rhombohedral TaNi₃(0001) (R-3m) (6.4 Å thick layer) was studied in SCAN+rVV10, where its E_vac − EF equals 5.07 eV.